DFT results

monoclinic HfNbCoSi₂ (C2/m, no. 12) ((010) plane strained biaxially by +1.5%) was studied in DFT (r2SCAN), where its atomic volume equals 15 Å^3/atom.
tetragonal U₂Cu₄P₅ (I4/mmm, no. 139) was studied in PET-OMat-S (machine-learned potential), where its softest optical mode frequency at q = 0 (negative if unstable) equals 61.32 cm^-1.
rhombohedral K₃TaSeTe₃ (R3m, no. 160) was studied in DFT (PBEsol) (remark: without LO-TO splitting), where its highest optical phonon frequency at Γ equals 278 cm^-1.
Within PET-OMat-S+D3(BJ) (machine-learned potential), Cd7S2Se2Te3 (R3m) is found to have a softest optical mode frequency at q = 0 (negative if unstable) of 14.47 cm^-1.
C4Te6 (P21/c) was studied in rev-vdW-DF2, where its theoretical smallest valence-to-conduction band gap at the same k-point equals 0.472 eV.
Within DFT (PBEsol), LaPdZn2Si (Imm2) is found to have an E_form of -0.6 eV per atom.
Within DFT (r2SCAN), rhombohedral MnPd₂Al₄ (R-3m, no. 166) (moments aligned ferromagnetically) (remark: doubtful: it includes the strain energy of another functional's geometry) is found to have an E_form of -0.6 eV per atom.
Within SevenNet-l3i5 (machine-learned potential), orthorhombic CsRbMnF₅ (Pmmm, no. 47) is found to have a bulk modulus B0 of 20 GPa.